DFT results

KYHgTe3 (Cmcm)
functional: HSE06
theoretical least direct gap: 1.64 eV
theoretical band gap with spin-orbit coupling: 1.39 eV

NiMgNd$_2$O$_6$ (P2$_1$/c)
functional: HSE06
remark: 4f levels left out
theoretical least direct gap: 2.90 eV

TbB3O6 (C2/c)
functional: HSE06
remark: 4f levels left out
theoretical least direct gap: 7.69 eV

ReTeS (F$\bar{4}$3m)
functional: HSE06
theoretical least direct gap: 1.17 eV
theoretical band gap with spin-orbit coupling: 0.46 eV